Calculated properties

Calculations on one triplet O2 molecule in non-crystalline Si4O5N2 (at one cell's bottleneck, in a ring of 7 Si, 2 N and 5 O atoms, centred 2.02 Å from the nearest atom of the undisturbed glass, closest contact O to N 2.32 Å) with PBE0-D3(BJ) on r2SCAN+rVV10 geometries (remark: not checked against measurements; a learned potential made the glass; the search can miss sites where the gas takes an electron or reacts) yield a permeation barrier (highest point on the lowest-barrier path through the glass, relative to the free gas) of 2.23 eV and an activation energy for diffusion, from the most stable site to the top of the easiest path through the glass of 2.32 eV.
Calculations on Mg_Ru at the Σ5(310)[001] STGB in RuAl (CsCl structure) (1.18 solute atoms/nm²) with PBEsol + Landauer transport (remark: the same calculation in r2SCAN missed its lab check on pure metals' clean boundaries; may not be converged) yield a segregation-induced change in GB specific resistance of -0.15 fΩ m², a specific resistance of 2.09 fΩ m², an average electron reflection coefficient of 73.3 % and a G/A (Landauer) of 0.3504 ×10¹⁵ S/m².
With B2GP-PLYP-D3(BJ)//ωB97X-D3(BJ), we obtain for the loss of Cl⁻ from ICl2 on gas-phase electron attachment to leave neutral ICl (remark: not checked against measurements) a thermochemical threshold at 0 K of -2.65 eV.
Calculations on a Mg dopant on a Si site (MgSi) in β-SiC (lowest-energy structure taken separately for each charge) with r2SCAN meta-GGA (remark: not checked against measurements) yield an Ω_rel for q = -2 with EF at the valence-band maximum of 8.0 Å³, a V_rel (q = -2, EF = CBM) of 8.9 Å³, a dΔE_f/dε for (001) in-plane biaxial strain (positive in tension), q = -2, εF = 0 at the VBM of -154 meV/% and a ∂E_form/∂ε for [110] uniaxial loading with free lateral relaxation, tensile strain positive, charge -2, Fermi energy at the VBM of -82 meV/%.
Calculations on the loss of Cl⁻ from GaCl3(CO) on gas-phase electron attachment to leave neutral GaCl2(CO) with r2SCAN-D4//ωB97X-D3(BJ) (remark: not checked against measurements) yield a thermochemical threshold at 0 K of 0.67 eV.
With PBE0-D3(BJ)//ωB97X-D3(BJ), we obtain for the gas-phase reaction Ni(tmeda)Cl2 + BH3 → NiH(tmeda)Cl + BH2Cl (tmeda: tetramethylethylenediamine) (remark: not checked against measurements; a ground state's spin is unsure) a heat of reaction ΔH at 298 K of 66.9 kJ mol⁻¹.
Calculations on the gas-phase reaction Bi(OiPr)3 → BiH(OiPr)2 + Me2CO with r2SCAN-D4//PBE0-D3(BJ) (remark: not checked against measurements) yield a heat of reaction at 298 K (ΔH, negative if exothermic) of 96.2 kJ mol⁻¹.
With harmonic transition-state theory on rev-vdW-DF2, we obtain for the loss of one H atom from adsorbed CH3CO to the Co(0001) surface, leaving CH2CO* and H* (remark: this method missed its lab check on barriers) a 200 °C forward rate constant, log10(k/s⁻¹) of 6.6, a 300 °C forward rate constant, log10(k/s⁻¹) of 7.7, a 400 °C forward rate constant, log10(k/s⁻¹) of 8.4 and a log10 of the site-normalized backward rate constant in s⁻¹ at unit coverages, 300 °C of 8.1.
With RPBE on rescaled r2SCAN geometries, we obtain for H bound to the Ti vacancy in RuTi (Pm-3m) (H coordination: 2 Ru + 2 Ti) (remark: not checked against measurements) an interstitial H–vacancy binding energy without zero-point correction (positive = attractive) of 0.81 eV.
With r2SCAN+rVV10//rev-vdW-DF2, we obtain for RuO(acac) on Ru(10-15) (acac: acetylacetonate) (remark: the same calculation in rev-vdW-DF2 missed its lab check) a ΔE_form (ref. Ru(s), CH4(g), H2O(g), H2(g)) of 3.36 eV.
Calculations on H-substituted β-Ga2O3 (C2/m, H on O sites, H/(H+O) = 2.78 at.%, 1.6×10²¹ cm⁻³) (neutral dopants periodically arranged on Cs sites adjoining 3 Ga (including 1 tetrahedral), undoped lattice constants from r2SCAN, SOC omitted) with HSE06 on r2SCAN geometries (remark: not checked against measurements; another form is close in energy, and other methods may prefer it) yield a ratio of free-electron concentration to dopant concentration of 1.
Calculations on Y on Si's site in zinc-blende SiGe (F-43m) (an ordered alloy, charge -1, atom: Ge with 3 Si at 2.38 to 2.39 Å and 1 Y at 2.79 Å, 2.8 Å from the defect) with r2SCAN meta-GGA (remark: leaves out electrons in basins with no nucleus) yield a Ge Bader charge q (ground state) of -0.59 e and a change in Ge Bader charge relative to the perfect crystal of -0.24 e.
Calculations on LiSrGe2 (Pnma) (r2SCAN structure, axes b < a < c) with HSE06 hybrid DFT yield a Sharvin conductance per unit area through the (111) plane of 0.273 ×10¹⁵ S/m².
Calculations on a Ta dopant on an Al site (TaAl) in cubic AlP (neutral charge state, spin moment 2 μB, defect density 1×10²⁰ cm⁻³) with r2SCAN + T-matrix and Boltzmann transport (remark: this method missed its lab check; leaves out scattering by the defect's spin or reorientation) yield an average defect scattering rate of 1 THz phonons from mass contrast alone of 1.6 ns⁻¹, an average defect scattering rate of 1.5 THz phonons from mass contrast alone of 17 ns⁻¹, an average defect scattering rate of 2 THz phonons from mass contrast alone of 240 ns⁻¹, an average defect scattering rate of 3 THz phonons from mass contrast alone of 120 ns⁻¹, an average defect scattering rate of 4 THz phonons from mass contrast alone of 68 ns⁻¹ and an average defect scattering rate of 6 THz phonons from mass contrast alone of 67 ns⁻¹.
With ωB97M-V, we obtain for the gas-phase reaction Hf(OMe)3(OEt) → HfH(OMe)3 + MeCHO (remark: not checked against measurements; the saddle lies below the separated products) a ΔH‡ (298 K), one step of 196.4 kJ mol⁻¹, a one-step Gibbs energy of the transition state relative to the reactants at 298 K and 1 bar of 200 kJ mol⁻¹, a one-step Gibbs energy of the transition state relative to the reactants at 500 K and 1 bar of 199 kJ mol⁻¹, a one-step Gibbs energy of the transition state relative to the reactants at 700 K and 1 bar of 197 kJ mol⁻¹ and an entropy change from reactants to transition state at 298 K and 1 bar, one step of -12 J/(mol K).
With a collision-limit estimate on CCSD(T)//PBE0-D3(BJ), we obtain for the gas-phase reaction CoCp(CO)(SMe2) → CoCp(SMe2) + CO (remark: not checked against measurements; a ground state's spin is unsure; a large T1 diagnostic) an upper limit of log10 k∞ (k∞ in s⁻¹) at 200 °C of 0.2, an upper limit of log10 k∞ (k∞ in s⁻¹) at 300 °C of 3.6 and an upper limit of log10 k∞ (k∞ in s⁻¹) at 400 °C of 5.9.
With DD-r2SCAN, we obtain for In on Hf's site next to a vacancy of O in monoclinic HfO2 (P21/c) (on the O site with 3 Hf neighbours at a mean 2.08 Å, net spin 0 μB at charge +1 and 1 μB at charge 0) (remark: one charge is never the lowest (negative U); the host also self-traps holes; such barriers missed their lab check, and real ones can be far lower) a classical hole capture barrier at charge 0 from the configuration coordinate diagram of 1.67 eV and a Marcus barrier height for hole trapping at the defect with charge 0 of 1.35 eV.
With r2SCAN+rVV10, we obtain for Ga(NMe2)3 adsorbed on amorphous InGaZnO4 with 6.9 OH per nm² (coverage 0.86 per nm², intact) (remark: not checked against measurements; one small patch, and a learned potential made the glass; counts from the monomer, though the vapour can be largely dimers; the surface is metastable, as it has a lower form; a bond of the surface opens) a ΔE_ads (negative means binding) of -2.91 eV.
With r2SCAN-D4/SMD//B3LYP-D4 with no outer waters and a literature proton hydration energy, we obtain for the aqueous-phase reaction C3H4N2 = C3H3N2⁻ + H⁺ (ligand, in any protonation state: imidazole) (remark: the same calculation in ωB97M-V/SMD missed its lab check; the method's mean absolute error on like measurements is 3.4 log units) a pK_a at 25 °C of 18.6.
Calculations on the reaction HfCp(NMe2)3 → C11H22HfN3* + H* (by C-H scission; HfCp(NMe2)3 = (cyclopentadienyl)tris(dimethylamido)hafnium) at a full inhibitor layer of aniline (bound by aniline → C6H6N* + ½ H2; 2.0 per nm²), less one molecule per cell, on clean (110) surface of tungsten (1.48 nm² supercell) with rev-vdW-DF2//r2SCAN+rVV10 (remark: not checked against measurements) yield a ΔE_rxn (separated reactants → adsorbed products) of -3.35 eV.
With r2SCAN+rVV10, we obtain for tetragonal (P42/nmc) ZrO2 with Ce on 12.5% of the cation sites (clamped to the polar phase's (111) plane at -2% biaxial strain, in its own lowest orientation, one quasi-random Zr28Ce4O64 cell) (remark: not checked against measurements) an average ion-clamped dielectric constant ε∞ of 5.34.
With optB88-vdW//rev-vdW-DF2, we obtain for the loss of one H atom from adsorbed CH3CHCH2 to the Mo(321) surface, leaving CH3CHCH* and H* (remark: not checked against measurements) a ΔE of reaction with adsorbates at infinite separation of -0.37 eV.
Calculations on D022 TaNi3 (I4/mmm) ((111)-oriented single crystal, current direction [1-10], completely diffuse boundary scattering at the surfaces) with r2SCAN + a Boltzmann size-effect model (remark: not checked against measurements; its bulk resistivity comes from a calculation that missed its lab check) yield a thin-film resistivity at 295 K and 5 nm thickness of 24.7 μΩ-cm, a thin-film resistivity at 295 K and 10 nm thickness of 17.1 μΩ-cm and a thin-film resistivity at 295 K and 20 nm thickness of 12.9 μΩ-cm.
With r2SCAN+rVV10 + spin-orbit coupling, we obtain for intralayer Mo interstitial in free-standing monolayer 2H-MoSe2 (remark: the same atoms are lower as another defect; such values missed their lab check) a (0/1+) level relative to the valence band maximum of 0.35 eV, a (0/1+) level's depth below the conduction band minimum of 1.11 eV, a position of the +1/0 defect transition level relative to E_vac of -5.13 eV, a (1-/0) level relative to the valence band maximum of 1.42 eV, a (1-/0) level's depth below the conduction band minimum of 0.04 eV and a position of the 0/-1 defect transition level relative to E_vac of -4.06 eV.
Calculations on interstitial H near the interface between nitrided SiO2 and the polar faces of 4H-SiC (4.9 Å into the 4H-SiC from interface 1, the Si face, (0001), of 4H-SiC against nitrided SiO2, bonded to 1 C + 1 Si at charge +1, bonded to 4 Si at charge -1) with r2SCAN meta-GGA (remark: one site in one model; its depth differs with its charge; the same calculation in HSE06 missed its lab check) yield a +1/-1 CTL referenced to the 4H-SiC VBM of 1.39 eV.
With r2SCAN+rVV10, we obtain for a parallel bilayer of PtS2 on GaS with its upper layer shifted 5/12 of the cell's long diagonal from AbbA AbC stacking (sites lettered from the bottom, anions in capitals, strained to a common lattice, AbbA BcA is at 1/3) (remark: not checked against measurements) a relative energy (AbbA BcA stacking taken as zero) of 9.94 meV per unit cell, an interlayer spacing d (between the facing atomic planes) of 3.135 Å and an electrostatic potential step Δφ across the slab (vacuum above minus below) of -165.9 mV.
With optB88-vdW//rev-vdW-DF2, we obtain for the reaction Rh(EtCp)(chd)* + O* → Rh(EtCp)* + cyclo[CH(O)CHCH2CH2CHCH]* on Rh(211) (chd: 1,3-cyclohexadiene) (remark: this method puts whole depositions too far uphill) a ΔE of reaction with adsorbates at infinite separation of -0.41 eV.
Calculations on orthorhombic antipolar HfO2 (space group No. 61, Pbca) containing barium on 3.12% of its cation sites and charge-balancing oxygen vacancies on 1.56% of its O sites (zero stress, one Hf31BaO63 special quasirandom structure (SQS)) with DFT (PBEsol) (remark: not checked against measurements) yield a pseudocubic short-axis length of 4.996 Å, a length of the middle pseudocubic axis of 5.079 Å and a longest pseudocubic lattice constant of 5.242 Å.
Calculations on the gas-phase reaction MoOCl4 + cyclo[OSiH2OSiH2OSiH2OSiH2] → MoO(OSiH2OSiH2OSiH2OSiH2Cl)Cl3 (second reactant: a molecular model of a siloxane ring of four Si; surface modeled: silica) with ωB97X-D3(BJ) yield a reacting Mo-Cl bond length in reactant 1 of 2.27 Å, a Mayer bond order of the reacting Mo-Cl bond in the first reactant of 1.09, a q_Hirshfeld(Mo) in the first reactant of 0.82 e, a second reactant's reacting Si–O bond length of 1.63 Å, a MBO of the reacting Si–O bond in reactant 2 of 1.12 and a partial atomic charge (Hirshfeld) on the reacting silicon of the second reactant of 0.5 e.
With PBE0-D3(BJ)//ωB97X-D3(BJ), we obtain for the gas-phase ion-pair formation e⁻ + InH2(OiPr) → InH(OiPr)⁺ + H⁻ + e⁻ (remark: not checked against measurements) a thermochemical threshold at 0 K of 8.92 eV.
With r2SCAN + spin-orbit coupling, we obtain for C15 HfNi2 (Fd-3m) (r2SCAN structure) an average Fermi velocity of 2.99 ×10⁵ m/s.
With r2SCAN+rVV10, we obtain for SiH3 adsorbed on Cl-terminated Si(100)-(2×1) with one Cl per dimer atom (intact molecule, surface coverage 0.85 nm^-2) (remark: not checked against measurements; a self-trapped state could be lower; the gap nearly closes, so it's sensitive to the cell and method; at best metastable, as a reacted form is lower in r2SCAN+rVV10) a ΔE_ads (negative means binding) of -0.47 eV.